Simulation summary

crystal; space group; theory; result
tetragonal SrPbCl4; No. 129; r²SCAN+D3(BJ); "density 4.460 g/cm³; mean distance to the nearest neighbour 2.823 Å; lattice constant a 5.422 Å; lattice constant c 11.06 Å; mean distance from the Cl site to its first shell of neighbours 3.264 Å"
Ti2SiGe; Pmmm; DFT (PBEsol); lowest optical phonon at the zone centre (negative if imaginary) 90.32 cm⁻¹